Q: What does HSE06 hybrid DFT give for the intermetallic BaPd2InAl(100) surface in P4/nmm, No. 129 (4.6 Å slab) (remark: doubtful: it includes the strain energy of another functional's geometry)?
A: The γ_surf is 0.68 J m-2.

Q: What does AM05 give for LaPdHg in P31m?
A: The N(E) within ~0.4 eV of EF is 0.698 states/eV per atom.

Task: estimate the SCAN+rVV10 result for the intermetallic Ta3Mo4(0001) surface in R-3m, No. 166 (6.5 Å slab) (remark: doubtful: it includes the strain energy of another functional's geometry).
Answer: γ_surf 3.92 J m-2

Task: estimate the r2SCAN meta-GGA result for HgCd2MgSeTe3 in P1, No. 1.
Answer: hole conductivity effective mass (directional harmonic mean) 0.247 m_e and mixing energy relative to MgCd3SeTe3 and MgHg3SeTe3 in the Cm structure -1.095 meV atom⁻¹

Q: What does DFT (PBEsol) give for a thin (10-10)-oriented layer of intermetallic CaHgSn (approx. thickness 8 Å, Cd instead of the outermost Hg)?
A: The work function is 4.10 eV.

Task: estimate the r2SCAN+D3(BJ) result for Al_C in RhBa3C3N3 in P6_3/m, No. 176 (1/12 substitution) (remark: doubtful).
Answer: net spin magnetic moment per cell 1 Bohr magnetons

Q: What does DFT (PBEsol) give for neutral O_i in rubidium copper chloride RbCuCl3 in I4/mmm, No. 139 (30-atom supercell, referenced to the pure elements)?
A: The defect formation enthalpy ΔHf is 0.68 eV.

Q: What does DFT (PBEsol) give for RbTlZn2Sb2 in P-3m1?
A: The mean atomic volume is 30.2 A^3/atom.